Calculated properties

formula	symmetry	case	functional	remark	result
Mg$_2$Ir$_2$Al	Immm, no. 71	-	SevenNet-0 (machine-learned potential)	-	volume 17.7 Å³ per atom
Y8As3Te4Se	R-3m	neutral Te interstitial, 32-atom cell	DFT (r2SCAN)	-	density of states within about 0.4 eV of the Fermi level 0.318 states/eV per atom
ZrV4Ru5	P4/mmm	(110) surface, 4.2 Å film	r2SCAN+D3(BJ)	-	work function 4.47 eV
CaB$_2$C$_2$	I4/mcm, no. 140	-	hybrid DFT (HSE06)	-	calculated widest gap near the Fermi level 1.002 eV; calculated gap between filled and empty levels 1.002 eV
Ba$_5$ZnCd$_5$	Amm2, no. 38	-	DFT (r2SCAN)	-	volume 35.5 Å³ per atom
RhNiCu$_2$	I$\bar{4}$m2, no. 119	-	PBEsol+DMFT	-	largest lasting moment of a d shell in the paramagnet 0.310 μB; largest instantaneous moment of a d shell 1.161 μB; mass enhancement of the quasiparticles 1.610
La$_3$NiInSbS$_6$	P1, no. 1	two widely spaced dopants	DFT (r2SCAN)	doubtful: the reference from which the result counts may be unsound	interaction energy of the pair (negative for attraction) -1.572 eV
NbRhNi	Amm2	Ti substituting for Nb (next to 2 Nb, 4 Ni and 6 Rh), 25% Ti	DFT-LDA	-	density of states within about 0.4 eV of the Fermi level 0.689 states/eV per atom
Mg$_2$CuAs$_2$O$_8$	P$\bar{1}$, no. 2	neutral point defect He$_{\mathrm{i}}$, supercell size: 26 atoms	PBEsol+DMFT	-	largest lasting moment of a d shell in the paramagnet 0.870 μB; largest instantaneous moment of a d shell 0.943 μB
Fe$_4$CoGe$_2$	R$\bar{3}$m, no. 166	neutral point defect Co$_{\mathrm{Fe}}$ (next to 3 Co, 7 Fe and 4 Ge), supercell size: 28 atoms	DFT (r2SCAN)	-	density of states within about 0.4 eV of the Fermi level 0.557 states/eV per atom; spin polarisation near the Fermi level -35.25 %; net spin moment of the cell 43.67 μB; largest spin moment on one atom 2.814 μB
HfSnS$_3$Se(110) slab	Imm2, no. 44	slab thickness = 10.4 Å	DFT (r2SCAN)	-	calculated band gap 1.18 eV
La$_3$AgO$_6$(110) slab	P2/m, no. 10	slab thickness = 12.7 Å	DFT (PBEsol)	-	electron affinity 4.39 eV